Computed values

monoclinic ScGaNb2O8 [P2], SL with (m, n) = (1, 1) / LAK / CBM effective mass 1.75 mₑ
MgGeSbAs [I212121], 3 + 3 superlattice / PBEsol / CBM effective mass 0.05 mₑ
cubic CsKNbVN4 [F-43m], SL with (m, n) = (1, 1) / PBEsol / CBM effective mass 0.29 mₑ
orthorhombic BaLiAs [Cmcm] / PBEsol / CBM effective mass 0.18 mₑ
tetragonal Ga2Se2Te [I41md] / PBEsol / CBM effective mass 0.35 mₑ
tetragonal BaPbZn2Sb2F2 [P4mm], SL with (m, n) = (1, 1) / r²SCAN (remark: doubtful: the gap is so narrow that the bands may be inverted) / CBM effective mass 0.17 mₑ
cubic HfFeZn4 [F-43m] / AM05 / CBM effective mass 3.59 mₑ
cubic calcium metasilicate perovskite / PBEsol / CBM effective mass 0.38 mₑ
wurtzite MgS [P63mc] / r2SCAN+rVV10 / CBM effective mass 0.27 mₑ
In2H2SeS [P-1], 2 + 2 superlattice / TASK / CBM effective mass 0.38 mₑ
orthorhombic ordered GaAs0.5P0.5 [Pmc21], SL with (m, n) = (1, 1) / r2SCAN+rVV10 (remark: doubtful) / CBM effective mass 0.26 mₑ
Ca2MgBeSb2H2 [P3m1], 1 + 1 superlattice / TM / CBM effective mass 0.36 mₑ
Ba4AgAuO4F2 [C2/m] / mBJ (remark: doubtful) / CBM effective mass 1.01 mₑ
tetragonal ordered Sn0.5Ge0.5S2 [I-4], SL with (m, n) = (1, 1) / r²SCAN / CBM effective mass 0.42 mₑ
rhombohedral Ti2Ru3Bi2 [R3m] / MVS / CBM effective mass 0.72 mₑ
AlGaSSe2 [Imm2], 1 + 1 superlattice / PBEsol (remark: doubtful) / CBM effective mass 0.42 mₑ
tetragonal Rb2SrCaP2 [P-4m2] / BEEF-vdW / CBM effective mass 0.27 mₑ
monoclinic KNaIn2As2 [P21/m], SL with (m, n) = (2, 2) / LDA (remark: doubtful: the gap is so narrow that the bands may be inverted) / CBM effective mass 0.09 mₑ
tetragonal Ba4SbBiO [I4mm] / vdW-DF-cx / CBM effective mass 0.27 mₑ
monoclinic Al2SeSCl2 [Pm] / vdW-DF / CBM effective mass 0.39 mₑ
monoclinic MgZnSbN3 [Cm], SL with (m, n) = (2, 2) / r²SCAN / CBM effective mass 0.15 mₑ
Sr2Y2CuAgSeSTe4 [Cm], 2 + 2 superlattice / r²SCAN / CBM effective mass 0.49 mₑ
monoclinic K2AlInSb2 [P21/m], SL with (m, n) = (4, 4) / r²SCAN / CBM effective mass 0.21 mₑ
rhombohedral CsScO2 [R-3m] / HSE06 / CBM effective mass 0.43 mₑ